First-principles data

HSE06 with spin-orbit coupling predicts that RaSn2 (space group P-3m1) has an inversion energy by HSE06 (negative if inverted) of -1.54 eV.
DFT-r2SCAN predicts that a (1 0 0)-oriented surface of Li2CuSb (space group P4/nmm) has a surface energy of 0.50 J/m².